First-principles data

DD-r2SCAN gives La-site C in hexagonal lanthanum(III) oxide (P-3m1, #164) (total magnetic moment 1 μB for q = 0 and 0 μB for q = -1, metastable configuration at q = 0) (remark: it has rearranged away from the named sites; one charge is never the lowest (negative U); such values missed their lab check) a photon energy of vertical emission on electron capture at charge 0, if radiative of 0.91 eV and a vertical electron photoionization energy of the defect in charge state -1 of 4.87 eV.
r2SCAN with semicore states predicts that a Zn atom (bonded to 5 O at 2.03 to 2.24 Å) in amorphous In-Ga-Zn oxide (In:Ga:Zn = 1:3:6) (defect-free, quenched sample 7) (remark: such values missed their lab check; a learned potential made the glass) has a ⁶⁷Zn C_Q of 18.4 MHz.
r2SCAN predicts that Se on Si's site next to interstitial Ni in diamond cubic Si (Fd-3m) (net spin 1 μB at charge +1 and 0 μB at charge 0) (remark: such values missed their lab check) has a Franck–Condon relaxation energy in charge state +1 after a vertical transition from charge state 0 of 0.04 eV, a HR factor, q = +1, starting at the q = 0 geometry of 2.2, a ħΩ (charge +1, +1/0 configuration coordinate) of 17 meV, a Franck–Condon relaxation energy in charge state 0 after a vertical transition from charge state +1 of 0.03 eV, a HR factor, q = 0, starting at the q = +1 geometry of 2.2 and a ħΩ (charge 0, +1/0 configuration coordinate) of 14 meV.
RPBE gives Ru occupying Sc sites at the coincidence-lattice interface of Al3Sc(111) against Ta-terminated TaN(0001) (WC structure) (area per solute 0.87 nm², supercell with 1:4 surface cells, rotation angle 0°, in-plane strains in TaN of -1.6% and -1.6%) (remark: the same calculation in r2SCAN missed its lab check; an idealized interface, with no sites tried inside the TaN; the conductor would break within itself first) a Rice-Wang change in work of separation per solute atom, solute on the Al3Sc fracture surface (negative if embrittling) of -0.08 eV.
HSE06 gives a pair made of O-site C and Hf-site W in m-hafnium dioxide (charge -1, spin 1/2, on the O site with 4 Hf at a mean 2.20 Å, about C1 symmetry, nucleus: O with 1 W at 2.14 Å and 3 Hf at 2.15 to 2.29 Å, 2.14 Å from the atom with the most spin) a ¹⁷O principal hyperfine coupling constant (smallest in magnitude) of -0.37 MHz, a ¹⁷O principal hyperfine coupling constant (middle by magnitude) of -1.82 MHz, a ¹⁷O principal hyperfine coupling constant (largest in magnitude) of -11.8 MHz and a core-polarization contribution to the ¹⁷O isotropic hyperfine coupling constant of 1.34 MHz.
r2SCAN gives interstitial I diffusion in tetragonal titanium trialuminide (I4/mmm, #139) (at the energy minimum I displaces one Al atom and sits on its lattice site) (remark: not checked against measurements; the lowest interstitial has a host atom off its site, which may take a high barrier to reach; a lower, broken-up form of the interstitial isn't counted; the small cell strains the saddle, raising its energy; a lower path may have been missed; reaching this path from the most stable site may cost more) a 3D migration energy barrier E_m without zero-point correction of 2.39 eV and an activation barrier for 3D migration including zero-point vibrational energy of 2.39 eV.
RPBE gives a pair made of Ta-site Re and a missing Ta atom in θ-tantalum mononitride (P-6m2, #187) (minimum-energy geometry along the jump path) (remark: not checked against measurements) a m_loc (solute) of 0.0 Bohr magnetons and a defect-induced change in total magnetic moment of 0.0 Bohr magnetons.
ωB97M-V//ωB97X-D3(BJ) predicts that the oxidative addition reaction Ir(CH2CHCH2)(CO)2 + SiH4 → IrH(CH2CHCH2)(SiH3)(CO)2 in the gas phase has an Eckart tunneling correction factor for the highest transition state at 100 °C of 0.97, an Eckart tunneling correction factor for the highest transition state at 200 °C of 0.98, an Eckart tunneling correction factor for the highest transition state at 300 °C of 0.98 and an Eckart tunneling correction factor for the highest transition state at 400 °C of 0.98.
r2SCAN with semicore states gives an O atom (bonded to 3 Ga at 1.82 to 2.00 Å) (the higher in coupling of 2 such) in amorphous Ga2O3 (defect-free, quenched sample 7) (remark: such values missed their lab check; a learned potential made the glass) a ¹⁷O quadrupole coupling C_Q (eQV_zz/h) of 6.62 MHz.
PBE0-D3(BJ)/SMD//B3LYP-D4 gives the aqueous cleavage of the Ge-Ge bond of Ge(OGeH3)2(GeH3)-GeH3 (a cluster model of germanium under its native oxide) by HF (associative pathway, 3 additional explicit waters, etchant concentration 1 mol/L) (remark: this method missed its lab check) a relative Gibbs energy of the pre-reactive complex (25 °C, separated reactants as zero) of 12.1 kJ/mol, a Gibbs activation energy ΔG‡ of TS1 measured from the separate reactants (2 H transfers with formation of the Ge-F bond, 25 °C) of 72.3 kJ/mol, a relative free energy ΔG of the adduct IM1 at 25 °C (separated reactants taken as zero) of 61.1 kJ/mol, a relative free energy of the bond-cleaved second intermediate bearing a new group on its center (25 °C, sum of isolated reactants set to zero) of 112.2 kJ/mol, a ΔG(separated reactants → H-transfer TS3) at 25 °C of 111.0 kJ/mol and a Gibbs free energy change from the separated reactants to the product complex at 25 °C of 11.5 kJ/mol.
RPBE//r2SCAN+rVV10 gives the reaction 1/2 H2(g) → H(surface) on initially bare Si0.5Ge0.5(100), with buckled dimers (p(2×2)), after adsorbing 8.2 H per nm² (1.23 nm² cell) (remark: r2SCAN+rVV10 missed its lab check on metals; a rebuilt layer, which a real surface needn't reach; one random arrangement of the alloy) an avg. reaction energy, zero to current coverage of -0.46 eV and an average reaction energy from 6.5 per nm² to this coverage of 0.08 eV.
PBE0-D3(BJ)//ωB97X-D3(BJ) predicts that the gas-phase protolysis Rh(hfac)(CO)2 + (CH3)2NNH2 → Rh(CH3N(CH3)NH)(CO)2 + Hhfac (Hhfac: hexafluoroacetylacetone (enol), hfac: hexafluoroacetylacetonate) (remark: the same calculation in ωB97M-V missed its lab check on activation energies; a lower saddle may exist; one step's saddle wasn't found in DFT) has a relative enthalpy ΔH of the singlet TS in step 1 of 2 at 298 K (separated reactants as zero) of 42.7 kJ/mol.